First-principles data

formula & case & functional & remark & result \\
\hline
free pair of neutral sulfur and cobalt atoms & lowest electronic state found, spin-unrestricted & scalar-relativistic r2SCAN & - & 2M_S at R = 1.2 Å 3; 2M_S at R = 1.3 Å 3; 2M_S at R = 1.4 Å 3; 2M_S at R = 1.5 Å 3; 2M_S at R = 1.6 Å 3; 2M_S at R = 1.8 Å 3 \\
free pair of neutral zinc and silver atoms & lowest electronic state found, spin-unrestricted & scalar-relativistic r2SCAN & - & 2M_S at R = 0.3 Å 1; 2M_S at R = 0.35 Å 1; 2M_S at R = 0.4 Å 1; 2M_S at R = 0.45 Å 1; 2M_S at R = 0.5 Å 3; 2M_S at R = 0.6 Å 1 \\
free pair of neutral lithium and iodine atoms & lowest electronic state found, spin-unrestricted & scalar-relativistic r2SCAN & - & 2M_S at R = 0.1 Å 2; 2M_S at R = 0.125 Å 2; 2M_S at R = 0.2 Å 0.00; 2M_S at R = 0.25 Å 0.00; 2M_S at R = 0.3 Å 0.00; 2M_S at R = 0.35 Å 0.00 \\
free pair of neutral argon and barium atoms & lowest electronic state found, spin-unrestricted & scalar-relativistic r2SCAN & - & 2M_S at R = 0.8 Å 0.00; 2M_S at R = 0.9 Å 0.00; 2M_S at R = 1 Å 2; 2M_S at R = 1.1 Å 4; 2M_S at R = 1.2 Å 4; 2M_S at R = 1.4 Å 2 \\
free pair of neutral phosphorus and gold atoms & lowest electronic state found, spin-unrestricted & scalar-relativistic r2SCAN & - & 2M_S at R = 1.2 Å 2; 2M_S at R = 1.3 Å 2; 2M_S at R = 1.4 Å 2; 2M_S at R = 1.5 Å 2; 2M_S at R = 1.6 Å 2; 2M_S at R = 1.8 Å 2 \\
free pair of neutral lithium and iron atoms & lowest electronic state found, spin-unrestricted & scalar-relativistic MP2 & unlike r2SCAN's & 2M_S at R = 1.1 Å 1; 2M_S at R = 1.2 Å 1 \\
an isolated pair of neutral Cd and Os atoms & lowest electronic state found, spin-unrestricted & scalar-relativistic CCSD(T) & unlike r2SCAN's & 2M_S at R = 0.9 Å 0.00; 2M_S at R = 1.6 Å 0.00 \\
free pair of neutral indium and tin atoms & lowest electronic state found, spin-unrestricted & scalar-relativistic r2SCAN & spin-contaminated, so the true ground state's may differ & 2M_S at R = 0.5 Å 1 \\
an isolated pair of neutral Nb and Xe atoms & lowest electronic state found, spin-unrestricted & scalar-relativistic LDA & unlike r2SCAN's & 2M_S at R = 1.3 Å 1; 2M_S at R = 1.4 Å 1; 2M_S at R = 1.5 Å 3; 2M_S at R = 1.6 Å 3 \\
free pair of neutral tin and osmium atoms & lowest electronic state found, spin-unrestricted & scalar-relativistic ωB97M-V & unlike r2SCAN's & 2M_S at R = 0.45 Å 2 \\
an isolated pair of neutral Ti and I atoms & lowest electronic state found, spin-unrestricted & scalar-relativistic r2SCAN & - & 2M_S at R = 0.9 Å 1; 2M_S at R = 1 Å 3; 2M_S at R = 1.1 Å 5; 2M_S at R = 1.2 Å 5; 2M_S at R = 1.3 Å 5; 2M_S at R = 1.4 Å 3 \\
free pair of neutral yttrium and cesium atoms & lowest electronic state found, spin-unrestricted & scalar-relativistic r2SCAN & - & 2M_S at R = 3 Å 2; 2M_S at R = 3.25 Å 2 \\
an isolated pair of neutral Y and Pt atoms & lowest electronic state found, spin-unrestricted & scalar-relativistic r2SCAN & - & 2M_S at R = 1.4 Å 1; 2M_S at R = 1.5 Å 1; 2M_S at R = 1.6 Å 1; 2M_S at R = 1.8 Å 1; 2M_S at R = 2 Å 1 \\
free pair of neutral nickel and antimony atoms & lowest electronic state found, spin-unrestricted & scalar-relativistic CCSD(T) & unlike r2SCAN's & 2M_S at R = 2 Å 3 \\
an isolated pair of neutral V and I atoms & lowest electronic state found, spin-unrestricted & scalar-relativistic r2SCAN & spin-contaminated, so the true ground state's may differ & 2M_S at R = 0.3 Å 0.00; 2M_S at R = 0.35 Å 0.00 \\
free pair of neutral technetium and silver atoms & lowest electronic state found, spin-unrestricted & scalar-relativistic r2SCAN & - & 2M_S at R = 0.8 Å 2; 2M_S at R = 0.9 Å 2; 2M_S at R = 1 Å 2; 2M_S at R = 1.1 Å 2; 2M_S at R = 1.2 Å 2; 2M_S at R = 1.3 Å 2 \\
an isolated pair of neutral Sc and Y atoms & lowest electronic state found, spin-unrestricted & scalar-relativistic PBE0 & unlike r2SCAN's & 2M_S at R = 0.8 Å 0.00; 2M_S at R = 2.2 Å 0.00 \\
an isolated pair of neutral O and Cd atoms & lowest electronic state found, spin-unrestricted & scalar-relativistic r2SCAN & - & 2M_S at R = 0.2 Å 0.00; 2M_S at R = 0.25 Å 0.00; 2M_S at R = 0.3 Å 0.00; 2M_S at R = 0.35 Å 0.00; 2M_S at R = 0.4 Å 0.00; 2M_S at R = 0.45 Å 0.00 \\
free pair of neutral oxygen and phosphorus atoms & lowest electronic state found, spin-unrestricted & scalar-relativistic r2SCAN & - & 2M_S at R = 0.35 Å 1; 2M_S at R = 0.4 Å 1; 2M_S at R = 0.45 Å 1; 2M_S at R = 0.5 Å 1; 2M_S at R = 0.6 Å 1; 2M_S at R = 0.7 Å 3 \\
free pair of neutral scandium and rhenium atoms & lowest electronic state found, spin-unrestricted & scalar-relativistic ωB97M-V & unlike r2SCAN's & 2M_S at R = 0.3 Å 0.00 \\
free pair of neutral carbon and calcium atoms & lowest electronic state found, spin-unrestricted & scalar-relativistic r2SCAN & - & 2M_S at R = 0.6 Å 0.00; 2M_S at R = 0.7 Å 0.00; 2M_S at R = 0.8 Å 0.00; 2M_S at R = 0.9 Å 0.00; 2M_S at R = 1 Å 0.00; 2M_S at R = 1.1 Å 0.00 \\
free pair of neutral hydrogen and potassium atoms & lowest electronic state found, spin-unrestricted & scalar-relativistic LDA & unlike r2SCAN's & 2M_S at R = 0.2 Å 0.00; 2M_S at R = 0.25 Å 0.00 \\
free pair of neutral chromium and rubidium atoms & lowest electronic state found, spin-unrestricted & scalar-relativistic CCSD(T) & unlike r2SCAN's & 2M_S at R = 0.35 Å 1 \\
free pair of neutral manganese and palladium atoms & lowest electronic state found, spin-unrestricted & scalar-relativistic r2SCAN & - & 2M_S at R = 0.6 Å 1; 2M_S at R = 0.7 Å 3; 2M_S at R = 0.8 Å 3; 2M_S at R = 0.9 Å 3; 2M_S at R = 1.1 Å 1; 2M_S at R = 1.2 Å 1 \\
free pair of neutral gallium and iridium atoms & lowest electronic state found, spin-unrestricted & scalar-relativistic MP2 & unlike r2SCAN's & 2M_S at R = 1.6 Å 0.00; 2M_S at R = 1.8 Å 0.00 \\
an isolated pair of neutral Tc and La atoms & lowest electronic state found, spin-unrestricted & scalar-relativistic CCSD(T) & unlike r2SCAN's & 2M_S at R = 0.7 Å 2 \\
free pair of neutral krypton and hafnium atoms & lowest electronic state found, spin-unrestricted & scalar-relativistic r2SCAN & spin-contaminated, so the true ground state's may differ & 2M_S at R = 2 Å 2; 2M_S at R = 2.2 Å 2; 2M_S at R = 2.4 Å 2 \\
free pair of neutral potassium and germanium atoms & lowest electronic state found, spin-unrestricted & scalar-relativistic r2SCAN & - & 2M_S at R = 1.8 Å 1; 2M_S at R = 2 Å 1; 2M_S at R = 2.2 Å 3; 2M_S at R = 2.4 Å 3; 2M_S at R = 2.6 Å 3 \\
an isolated pair of neutral Ru and Pb atoms & lowest electronic state found, spin-unrestricted & scalar-relativistic PBE0 & unlike r2SCAN's & 2M_S at R = 0.5 Å 2; 2M_S at R = 1 Å 0.00 \\
free pair of neutral rubidium and strontium atoms & lowest electronic state found, spin-unrestricted & scalar-relativistic r2SCAN & - & 2M_S at R = 3.75 Å 1; 2M_S at R = 4 Å 1 \\
free pair of neutral aluminum and titanium atoms & lowest electronic state found, spin-unrestricted & scalar-relativistic ωB97M-V & unlike r2SCAN's & 2M_S at R = 0.8 Å 1; 2M_S at R = 1.8 Å 1 \\
an isolated pair of neutral Se and Sn atoms & lowest electronic state found, spin-unrestricted & scalar-relativistic PBE0 & unlike r2SCAN's & 2M_S at R = 0.5 Å 2 \\